{"formula": "ZnInGaO4", "sg": "R3m", "case": "F on O's site, ordered model, (1 Ga + 3 Zn)-coordinated O site, charge +1, no free-carrier scattering, 1e20 defects/cm³, 300 K, relaxation-time approximation", "xc": "r2SCAN + T-matrix and Boltzmann transport", "remark": "this method missed its lab check on dopants that give free carriers; the defect's scattering is probably a little low; the real, disordered material conducts heat much less well", "phonon mean free path ℓ at which the normalised accumulated κ is 50% [nm]": 190}